Simulation summary

amorphous form of InGaZnO<sub>4</sub>, O atom (bonded to 3 In and 1 Zn; 3.17 Å from the defect) at an O vacancy (charge 0; the missing O was bonded to 1 In and 2 Ga; nearest metals Ga at 1.9 Å, In at 2.2 Å, Ga at 3.0 Å, In at 3.0 Å and Zn at 3.5 Å); r²SCAN (remark: such values missed their lab check; a learned potential made the glass; includes a lasting rearrangement of the glass); ¹⁷O NMR quadrupolar coupling parameter C_Q -2.20 MHz; asymmetry parameter η of the electric field gradient tensor 0.15